gas-phase conversion of Ta(CH$_3$O)$_5$ to Ta(CH$_3$O)$_4$I via protonolysis by HI with release of CH$_3$OH
functional: ωB97X-D3(BJ)
298 K reaction entropy at 1 bar: 7.1 J/(mol K)
ΣZPE(products) − ΣZPE(reactants): 14.1 kJ/mol

amorphous In-Ga-Zn oxide (In:Ga:Zn = 5:1:3), O atom (bonded to 2 In and 2 Zn; 2.85 Å from the defect) at an O vacancy holding two H (charge +2; as one H on metal and a hydroxyl; the missing O was bonded to 2 In and 2 Zn; nearest metals In at 1.9 Å, Zn at 2.1 Å, Zn at 2.2 Å, In at 2.6 Å and Zn at 3.7 Å)
functional: LAK on r2SCAN geometries
remark: such values missed their lab check; a learned potential made the glass
¹⁷O QCC (C_Q): 3.65 MHz

Ru(0001), with a quarter layer of O in hcp hollows (2×2), C atom (bonded to 3 H and O; one of 3 alike) of intact adsorbed Si(nPr)(OMe)3, coverage 0.57 per nm²
functional: PBEsol ΔSCF on r2SCAN+rVV10 geometries
remark: not checked against measurements
core-level C 1s binding-energy shift (relative to C bonded to 3 H and O in gaseous Si(nPr)(OMe)3, a mean over 3 such atoms, after adding the adsorbate-free surface's work function): -0.70 eV

adsorbed Si$_2$H$_6$ on Si-terminated NiSi$_2$(111) carrying 15.6 pre-adsorbed Ni per nm², 1.15 nm² cell
functional: rev-vdW-DF2
remark: the surface itself rearranges; an adsorbate has partly split
total net Bader charge summed over the adsorbate atoms: 0.24 e
Δφ on adsorption: -0.15 eV
highest adsorbate normal-mode frequency (harmonic approximation): 2114 1/cm

heavily tin-doped InN (P63mc, 6.25% of the indium replaced, 2.0×10²¹ dopant atoms/cm³), periodic array of neutral dopants, at the undoped r2SCAN lattice, no spin-orbit coupling
functional: TASK on r2SCAN geometries
remark: the same calculation in HSE06 missed its lab check
calculated shift in band-gap energy when the undoped host is given as many electrons, balanced by a uniform positive background charge: -0.103 eV
blue shift of the absorption edge of the undoped host at the same electron concentration in jellium: 2.265 eV
optical effective mass m*$_{opt}$ of the dopant-free host with as many extra electrons and a uniform neutralizing background: 0.525 m_e
bare free-carrier plasmon energy of the impurity-free host with the same number of added electrons in jellium: 2.29 eV

m-HfO$_2$, niobium replacing hafnium neighboring zirconium replacing hafnium, charge 0, spin 1/2, about C1 symmetry, nucleus: Hf with 7 O at 2.04 to 2.26 Å, 3.29 Å from the atom with the most spin
functional: DD-PBE0 on HSE06 geometries
net unpaired spin inside the atomic Voronoi polyhedron: 0.001 electrons

InAl3P4 (P-43m), interstitial Fe, an ordered alloy
functional: DFT-HSE06
remark: a lower state may be missing; less sure for a partly filled d or f shell; the host's gap may be too narrow; this method missed its lab check
ε(+2/+1) − E$_v$: 0.83 eV
E$_c$ − ε(+2/+1): 1.57 eV
ε(+1/0) − E$_v$: 2.02 eV
donor ionization energy (+1/0): 0.38 eV

single Co adatom on Ta(110) with Zn in a quarter of its top layer
functional: r2SCAN+rVV10
remark: functionals disagree on its spin; the added element's arrangement is assumed
d$_{min}$(adatom–Ta) at the saddle point of the lowest-energy hopping path: 2.40 Å
saddle-point height over the outermost atom of the clean surface, lowest-energy hopping path: 1.83 Å
Bader charge at the saddle point of the lowest-barrier hop: -0.41 e
magnitude of the adatom's Hirshfeld spin moment at the transition state of the lowest-barrier hop: 1.83 μ_B

the reaction Rh(Cp)* → Rh(cyclo[CCHCHCHCH])* + H* on Si-terminated MnP-type RhSi(011) (axes b < a < c) precovered with 15.2 Si per nm², 1.58 nm² cell
functional: rev-vdW-DF2
remark: this method missed its lab check on clean surfaces' barriers; the surface itself rearranges; it binds differently on the clean surface
ΔΔE_TS (covered − clean, each vs. gas phase): -0.43 eV

gaseous GeMe2(OMe), name: methoxodimethylgermanium
functional: binary-encounter-Bethe (BEB) theory on Hartree-Fock orbitals with an ωB97M-V threshold
remark: this method missed its lab check
maximum total electron ionization cross section σ$_{max}$: 13.5 Å²

amorphous mixed oxide of indium, gallium and zinc in the atomic proportions 1:1:2, O atom (bonded to 1 In, 1 Ga and 1 Zn at 1.80 to 2.10 Å) (the lower in coupling of 2 such), defect-free, quenched sample 8
functional: DFT-r2SCAN
remark: such values missed their lab check; a learned potential made the glass
¹⁷O QCC (C_Q): 4.43 MHz
electric-field-gradient (EFG) asymmetry η: 0.47

bare TiN(100), surface Ti atom (bonded to 5 N, and to Co and C of the adsorbate; 0.3 Å above the adsorbate-free surface's top heavy atom) beside the adsorbed product of the step CoCp(CO)2 → Co(C5H5)(CO)* + CO*, coverage 0.86 per nm²
functional: r2SCAN ΔSCF on r2SCAN+rVV10 geometries
remark: its lab check passed, but had no case like this; its calibration, in a metal, may not carry over; the product may have lower forms
E$_B$(Ti 2p3/2) (E$_F$ = 0, calibrated to one experimental line): 455.13 eV